With GGA-PBEsol, we obtain for Au2AsPSe8 [C2] (remark: without LO-TO splitting) a highest phonon wavenumber at q = 0 (without LO–TO splitting) of 429 1/cm.
Calculations on hexagonal CaCdOS [P6_3mc, hexagonal] (at the lattice parameters of CaCdOSe) with GGA-PBEsol yield a minimum optical phonon frequency ω_min at the Γ point (imaginary modes negative) of 45.38 1/cm, an ε∞ (isotropic average) of 5.129, a static refractive index n(0) averaged over directions of 2.265 and an extraordinary minus ordinary refractive index of -0.090.
Calculations on monoclinic TlHfS2Cl [P2_1/m, monoclinic] (uniaxially strained by +3% along [010], zero transverse strain) with GGA-PBEsol (remark: without LO-TO splitting) yield a highest phonon wavenumber at q = 0 (without LO–TO splitting) of 322 1/cm.
Calculations on tetragonal AuCu2AsTe4 [I-42m, tetragonal] with GGA-PBEsol yield a C33 of 72.83 GPa, a C44 of 24.99 GPa, a Hill-averaged Poisson ratio of 0.363, a polycrystalline longitudinal elastic wave velocity vl of 3.475 km/s, a speed of sound (shear waves, polycrystal) of 1.612 km/s and a θD from the mean sound velocity of 179.9 K.
Calculations on PdSn2 [Fm-3m] with r²SCAN yield a B0 of 90 GPa.
With LDA, we obtain for orthorhombic Ga2STe2 [Imm2, orthorhombic] (under 6 GPa pressure) a cell volume per atom of 23.8 A^3/atom.
Calculations on tetragonal Y3Au2Ga [P4/mmm, tetragonal] (+1.5% uniaxial deformation along [100]) with r2SCAN+SOC yield a DOS within ~0.2 eV of EF of 0.522 states/eV per atom, an energy relative to the unstrained structure of 1.249 meV per atom and a uniaxial stress (tension positive) of 1.032 GPa.
Calculations on tetragonal Zr2AgAl2 [P4/mbm, tetragonal] with AM05 yield a DOS within ~0.2 eV of EF of 0.455 states/eV per atom.
With HISS+SOC, we obtain for monoclinic Rb2Li2Cd2Se3S [C2, monoclinic] a calculated Eg (direct) of 2.887 eV.
Calculations on half-Heusler HfPtGe [F-43m, cubic] (+2.4% uniaxial deformation along [001]) with GGA-PBEsol yield a minimum optical phonon frequency ω_min at the Γ point (imaginary modes negative) of 164.2 1/cm, a mean κ_lat (T = 300 K) of 17.26 W/(m K), a 300 K lattice thermal conductivity (LTC) transverse to the c axis of 17.32 W/(m K), a c-axis κ_lat at 300 K of 17.14 W/(m K) and a directionally averaged lattice thermal conductivity at 300 K without isotope scattering of 17.78 W/(m K).
With GGA-PBEsol, we obtain for hexagonal ZnCuP [P-62m, hexagonal] a ΔHf of -0.02 eV per atom.
Calculations on tetragonal LaAuGa6 [P4/mmm, tetragonal] (under 20 GPa pressure) with GGA-PBEsol yield a DOS within ~0.2 eV of EF of 0.245 states/eV per atom.
With r²SCAN, we obtain for orthorhombic CaAuAg [Imm2, orthorhombic] a cell length a of 4.633 Å, a lattice parameter b of 7.155 Å, a lattice constant c of 8.173 Å, a density ρ of 8.456 g cm⁻³ and a mean NN distance of 2.882 Å.
With GGA-PBEsol, we obtain for RbNaSb2S4 [C2] (remark: without LO-TO splitting) a highest phonon wavenumber at q = 0 (without LO–TO splitting) of 320 1/cm.
Calculations on hexagonal Ti2Zn [P6_3/mmc, hexagonal] (at the lattice parameters of Ti2Al) with LDA yield a calculated band gap Eg of 0.00 eV.
Calculations on MgSe [R3m] (+1.6% uniaxial strain along [1-100]) with GGA-PBEsol yield a minimum optical phonon frequency ω_min at the Γ point (imaginary modes negative) of 47.39 1/cm, a mean κ_lat (T = 300 K) of 13.48 W/(m K), a 300 K lattice thermal conductivity (LTC) transverse to the c axis of 13.94 W/(m K), a c-axis κ_lat at 300 K of 12.55 W/(m K) and a directionally averaged lattice thermal conductivity at 300 K without isotope scattering of 14.36 W/(m K).